Computed values

[RPBE on rescaled r2SCAN geometries] Ru (space group #194), O interstitial defect (O(i)), preferred site, O with 4 Ru nearest neighbors, H2O as O source and H2 as by-product (remark: the same calculation in r2SCAN missed its lab check on heats of solution): solution energy (without zero-point energy) = 3.93 eV, solution energy (with zero-point energy from r2SCAN) = 3.76 eV
[LC-ωPBE-D3(BJ)/SMD//B3LYP-D4 with no outer waters] aqueous conversion of [Cr(C2H8N2)(H2O)4]³⁺ (octahedral, quartet, ligand bound by 2 amine N) to [Cr(C2H9N2)(OH)(H2O)4]³⁺ (octahedral, quartet, ligand bound by 1 amine N, protonated at amine N), balanced by liquid water; ligand, in any protonation state: ethylenediamine (remark: not checked against measurements): standard Gibbs energy change at 25 °C = 9.1 kJ/mol
[optB88-vdW//rev-vdW-DF2] surface reaction CH3C(O)CC(CH)O_ads → CH2C(O)CC(CH)O_ads + H_ads on single-crystal Ir(211) (remark: the same calculation in rev-vdW-DF2 missed its lab check): activation barrier from the adsorbed reactant = 0.79 eV
[r2SCAN ΔSCF on r2SCAN+rVV10 geometries] clean Si(100)-p(2×2) with buckled dimers, C atom (bonded to H and 2 C, and to Si of the surface; one of 2 alike) of intact adsorbed MgCp2, adsorbed at an areal density of 0.85/nm² (remark: not checked against measurements; partly dissociated, with a bond stretched by over 18%): core-level C 1s binding-energy shift (relative to C bonded to H, 2 C and Mg in gaseous MgCp2) = -0.07 eV, initial-state part of the C 1s shift (relative to C bonded to H, 2 C and Mg in gaseous MgCp2) = 1.84 eV, final-state (screening) part of the C 1s shift (relative to C bonded to H, 2 C and Mg in gaseous MgCp2) = -1.91 eV
[PBEsol] Co (space group #225), substrate-free layer, 0.2 nm thick, parallel to the (111) plane, conduction along [1-21] at 300 K, thickness of 1 atomic plane (remark: not checked against measurements): ballistic conductance per width (Fermi level shifted by -0.2 eV) = 7.42 G₀/nm, ballistic conductance per width (Fermi level shifted by -0.1 eV) = 7.68 G₀/nm, ballistic conductance per width (Fermi level shifted by +0.1 eV) = 8.03 G₀/nm, ballistic conductance per width (Fermi level shifted by +0.2 eV) = 8.16 G₀/nm
[PBEsol ΔSCF on r2SCAN+rVV10 geometries] clean (110) surface of tungsten, C atom (bonded to H, 2 C and Hf; one of 5 alike) of intact adsorbed HfCp(NMe2)3, adsorbed at an areal density of 0.88/nm² (remark: its lab check passed, but had no case like this; the hole is probably overscreened in this small cell; a charge-transfer final state, so the main line may lie higher): core-level C 1s binding energy (from the Fermi level, calibrated to one measured line) = 285.20 eV
[r2SCAN+rVV10//rev-vdW-DF2] CH3 adsorbed on Al/Ni-terminated NiAl(110) precovered with 5.3 CH3 per nm², 0.94 nm² cell (remark: the same calculation in rev-vdW-DF2 missed its lab check on clean surfaces): adsorption energy (negative if bound) = -1.75 eV, change in adsorption energy from the clean surface (positive if weaker) = -0.06 eV
[rev-vdW-DF2] Cl adatom on the Rh(111) surface with an initial N areal density of 6.0 nm⁻², lateral cell area: 1.01 nm² (remark: this method missed its lab check on clean surfaces; the layer has a lower arrangement that the search missed): adsorption energy (negative if bound) = -3.11 eV, change in adsorption energy from the clean surface (positive if weaker) = 0.50 eV
[ωB97M-V//r2SCAN+rVV10] OH-terminated amorphous Al2O3 (7.2 OH nm⁻²), reaction CoCp(CO)2 → Co(CO)2* + C5H5* (CoCp(CO)2 = dicarbonyl(cyclopentadienyl)cobalt), slab cell with a surface area of 1.11 nm² (remark: not checked against measurements; one patch of a glass that a learned potential made; other bonds change too; the product is barely a minimum; the slab has a lower form): reaction energy (from the separated reactants to the adsorbed products) = 1.14 eV
[LDA on r2SCAN+rVV10 geometries] unsupported (001) nanosheet comprising 8 cationic layers of orthorhombic Pca21-HfO2, polar axis [001], adsorbed species: OH⁻ (positive face) and H⁺ (negative face), 1 each per 26 Å² (remark: not checked against measurements; rough, as the bare film leaves this phase): energy change from the bare film (per pair of charges put on the faces, taking up H2O, negative if favorable) = -1.269 eV
[scalar-relativistic r2SCAN] isolated neutral As–As atom pair, lowest electronic state identified: highest occupied orbital energy (2 Å apart) = -7.00 eV
[B3LYP-D4/C-PCM with no outer waters] [TiO(C4H6O6)(H2O)4]²⁺ dissolved in water, distorted octahedral, singlet, ligand bound by 1 carboxyl O, protonated at alcohol O ×2 and carboxyl O ×2; ligand, in any protonation state: L-tartrate: highest harmonic wavenumber = 3805 cm-1
[ωB97M-V//r2SCAN+rVV10] NO/H/Si0.5Ge0.5(100)-(2×1) with 1 ML H, i.e. one H per surface dimer atom, coverage 0.82 per nm², reacted: its N on 1 Ge and 1 Si, inserted into a surface bond, and in the surface 1 Ge-Si bond opened (remark: not checked against measurements; one random arrangement of the alloy; other products may be lower): reactive adsorption energy from the gas (negative if exothermic) = -0.88 eV
[B2GP-PLYP-D3(BJ)//ωB97X-D3(BJ)] the gas-phase dissociative ionization e⁻ + SiCl3(OMe) → SiCl2(OMe) + Cl⁺ + 2 e⁻ (remark: not checked against measurements): thermochemical threshold energy at 0 K = 17.63 eV
[LC-ωPBE] threefold-coordinated Si atom bonded to two O and one Si near the interface of SiO2 on Si0.75Ge0.25(110) strained to the in-plane lattice constant of Si, 1.4 Å into the amorphous SiO2 from interface 1, total charge 0, reaction: Si• + NH3 → Si-NH2 + H (remark: one path at one site in one model; the released atom ends up bonded, not free; an end point may not be fully relaxed; the path dips below its end; not checked against measurements): energy of the final state relative to the neutral dangling bond alone and NH3 in the gas = 0.06 eV
[PBE0-D3(BJ)/SMD//B3LYP-D4] aqueous-phase oxidation of In(OH)2(H2O)-AsH2 (a cluster representing InAs) at the In-As bond by the HO2⁻ ion, with 3 more explicit water molecules and 1 mol dm⁻³ etchant, oxidation in more than one step, not the most favourable route found (remark: this method missed its lab check; the metal has fewer neighbors than in many solids, so may react far more easily than its film; the metal may hold too few waters; ωB97M-V's barriers on metals are below measured ones): Gibbs energy barrier at 25 °C (largest rise from the reactants or any minimum reached first) = 97.7 kJ/mol
[RPBE//rev-vdW-DF2] adlayer of NO on Si-terminated PtSi(011) (axes b < a < c), lateral cell area: 1.58 nm² (remark: not checked against measurements): mean adsorption energy per adsorbate (negative if bound) (0.6 per nm²) = -0.83 eV, mean adsorption energy per adsorbate (negative if bound) (2.5 per nm²) = -0.74 eV, mean adsorption energy per adsorbate (negative if bound) (3.8 per nm²) = -0.75 eV, mean adsorption energy per adsorbate (negative if bound) (5.1 per nm²) = -0.73 eV
[PBE0-D3(BJ)//ωB97X-D3(BJ)] gaseous Ga(EtCp)Me2, name: (ethylcyclopentadienyl)dimethylgallium (remark: not checked against measurements): vertical ionization energy = 7.89 eV, adiabatic ionization energy (the cation is rearranged) = 7.27 eV, adiabatic electron affinity = 0.17 eV, anion vertical detachment energy = 1.19 eV
[harmonic transition-state theory on RPBE//rev-vdW-DF2] cyclo[C(CHCH2)CHCH(O)CHCHCH]* + O* → cyclo[C(CCH2)CHCH(O)CHCHCH]* + OH* on Mo(111): log10 of the forward rate constant in s⁻¹ (200 °C, per site at unit coverages) = 3.8, log10 of the forward rate constant in s⁻¹ (300 °C, per site at unit coverages) = 5.4, log10 of the forward rate constant in s⁻¹ (400 °C, per site at unit coverages) = 6.5, log10 of the backward rate constant in s⁻¹ (300 °C, per site at unit coverages) = 9.5
[ωB97M-V//PBE0-D3(BJ)] gas-phase reaction HCOOH → CO2 + H2 (remark: not checked against measurements): reaction enthalpy at 298 K = -9.1 kJ/mol
[scalar-relativistic MP2] Y + I system (two neutral atoms in free space), lowest-lying state found, classical elastic scattering, repulsive part of the interaction, vs. relative kinetic energy (remark: not checked against measurements; less sure, as one determinant describes the pair poorly): momentum-transfer cross section (at 100 eV) = 5.89 Å², momentum-transfer cross section (at 300 eV) = 3.57 Å², momentum-transfer cross section (at 1000 eV) = 1.90 Å², momentum-transfer cross section (at 3000 eV) = 1.01 Å²
[transition-state theory on HSE06-D3(BJ)//r2SCAN+rVV10] (0001) surface of wurtzite CoO bearing 5.7 bridging OH groups per square nanometre, representing cobalt native oxide, reaction aniline → NHPh* + H* (by N-H scission), 1.40 nm² supercell, gas pressure 10 Pa (remark: r2SCAN+rVV10 missed its lab check on sticking probabilities; a lower path may exist; includes a rearrangement of the surface; with estimated vibrations): log10 of the rate constant of the reaction from the adsorbed state in s⁻¹ (250 °C) = 3.0
[r2SCAN + one-dimensional multiphonon theory with HSE06 coupling] ZnGaInO4 (space group #10), pair made of a Ga antisite on the Zn site and a missing O atom (Ga(Zn)–v(O)), ordered-cation model, O site with local environment In×3, Zn×1, mean 2.12 Å, N↑ − N↓ equivalent to 0 μB at q = +3 and 1 μB at q = +2 (remark: one charge is never the lowest (negative U); the pair isn't bound at some charges; the repulsion is overstated; such values missed their lab check badly, and real capture can be far faster): direct multiphonon capture cross-section at 300 K (hole capture at charge +2) = 7.2e-24 cm²
[LAK on r2SCAN geometries] amorphous 3:1:2 indium-gallium-zinc oxide, O atom (bonded to 2 In and 2 Zn at 1.98 to 2.43 Å), defect-free, melt-quenched sample 6 (remark: such values missed their lab check; a learned potential made the glass): quadrupole coupling C_Q of ¹⁷O = 3.70 MHz
[HSE06-D3(BJ)//r2SCAN+rVV10] β-Si3N4(0001) with 6.0 NH2 and 6.0 NH per nm², reaction N-Ti(NMe2)3* + NH3 → N-Ti(NH2)(NMe2)2* + HNMe2 (co-reactant's ligand exchange; following N-H* + Ti(NMe2)4 → N-Ti(NMe2)3* + HNMe2; the grafted Ti is bonded to one NH of the surface), 1.50 nm² cell (remark: r2SCAN+rVV10 missed its lab check on barriers): activation barrier (from the adsorbed state) = 0.81 eV, transition-state energy (relative to the separated reactants) = 0.47 eV, reverse barrier (from the adsorbed products) = 0.23 eV
[RPBE on rescaled r2SCAN geometries] Al3Sc (space group Pm-3m), free-standing 1.18 nm thick (111) film, 5 atomic layers, with 3.5 Cl atoms/nm² adsorbed in an ordered layer on the top face, 300 K, current along [10-1] (remark: not checked against measurements): ballistic conductance per width (Fermi level shifted by -0.2 eV) = 5.32 G₀/nm, ballistic conductance per width (Fermi level shifted by -0.1 eV) = 4.43 G₀/nm, ballistic conductance per width (Fermi level shifted by +0.1 eV) = 4.03 G₀/nm, ballistic conductance per width (Fermi level shifted by +0.2 eV) = 4.05 G₀/nm
[HSE06 on r2SCAN+rVV10 geometries] wurtzite GaN with Gd on 8.33% of the cation sites, stress-free, one quasi-random Ga44Gd4N48 cell, uniform polarization reversal through the layered hexagonal structure (remark: 4f levels left out): calculated band gap (at the transition state) = 2.52 eV
[transition-state theory on r2SCAN+rVV10] AlN(0001) with 0.75 ML NH2 + 0.25 ML NH3 on the surface Al atoms, reaction N-H* + hexyne → N-(hexyne·H)* (hexyne = 3-hexyne), 1.00 nm² supercell, gas pressure 10 Pa (remark: this method missed its lab check on sticking probabilities; a higher saddle may lie on the way; a lower path may exist; the polar slab has an unscreened field; the product can fall back, so it assumes a further step that takes 1 s): log10 of the net rate per site in s⁻¹, ignoring competing reactions (150 °C) = -17.7, log10 of the net rate per site in s⁻¹, ignoring competing reactions (250 °C) = -14.6, log10 of the net rate per site in s⁻¹, ignoring competing reactions (350 °C) = -12.6, log10 of the net rate per site in s⁻¹, ignoring competing reactions (450 °C) = -12.5
[r2SCAN+rVV10] amorphous SiO2 surface with 4.1 OH groups per nm², band of the N-C stretch of CH3 bonded to N (mixed with the C-C stretch of CH3 bonded to C; 2 modes per cell) at the reacting site after the step O-H* + O-Hf(NEtMe)3* → (O)2Hf(NEtMe)2* + HNEtMe (earlier: Hf(NEtMe)4 binds at O-H and loses NEtMe as HNEtMe), A_cell = 1.5 nm² (remark: such values missed their lab check in r2SCAN+rVV10; one small patch, and a learned potential made the glass; the product may have lower forms): harmonic wavenumber (intensity-weighted mean) = 992 cm-1
[PBEsol + defect scattering theory] NiSi (space group #62), Fe substituting for Si (Fe(Si)) (remark: not checked against measurements; the functionals differ widely): residual resistivity in the dilute limit (averaged over directions) = 17.7 μΩ cm per at.%
[PBE0-D3(BJ)//ωB97X-D3(BJ)] gas-phase dissociative ionization e⁻ + RuCp(SiH3)(CO) → RuCp(SiH3)⁺ (rearranged) + CO + 2 e⁻ (remark: not checked against measurements): thermochemical threshold energy at 0 K = 9.34 eV
[PBEsol] C54 TiSi2 with Ru substituted on Si sites at the (011) twin boundary, 1 solute atom per 1.13 nm², axes chosen with a < b < c (remark: not checked against measurements; the fracture surfaces are metastable): Rice-Wang change in the work of separation per solute atom (negative if embrittling) (solute at its most stable site on either fracture surface) = -0.88 eV